Computed values

Crystal	Symmetry	Method	Result
C28H26Si2	P-1	r²SCAN+rVV10	C–H nearest-neighbor distance 1.08 angstrom; dNN(C–C) 1.22 angstrom; Si–C nearest-neighbor distance 1.83 angstrom
NbPd5Zr6	Immm	r2SCAN	Zr–Pd nearest-neighbor distance 2.82 angstrom; Zr–Nb nearest-neighbor distance 2.88 angstrom
AlGaMg2	P2_1/m	r2SCAN	Ga–Al nearest-neighbor distance 2.56 angstrom; Mg–Ga nearest-neighbor distance 2.77 angstrom; Mg–Al nearest-neighbor distance 2.80 angstrom
O7Rb2Tl4	P-31m	r2SCAN	Tl–O nearest-neighbor distance 2.11 angstrom; Rb–O nearest-neighbor distance 3.09 angstrom
CoGa4La	Cmcm	r2SCAN	Co–Ga nearest-neighbor distance 2.31 angstrom; dNN(Ga–Ga) 2.55 angstrom; La–Ga nearest-neighbor distance 3.12 angstrom
CaInLa	P3m1	r2SCAN	Ca–In nearest-neighbor distance 3.21 angstrom; La–In nearest-neighbor distance 3.22 angstrom; Ca–La nearest-neighbor distance 3.57 angstrom
Cu2Ti3P6TeO24	R3	r2SCAN	P–O nearest-neighbor distance 1.52 angstrom; Ti–O nearest-neighbor distance 1.89 angstrom; Te–O nearest-neighbor distance 2.09 angstrom; Cu–O nearest-neighbor distance 2.21 angstrom
ScZr2Co	P4mm	r2SCAN	Sc–Co nearest-neighbor distance 2.75 angstrom; Zr–Co nearest-neighbor distance 2.76 angstrom; dNN(Zr–Zr) 3.14 angstrom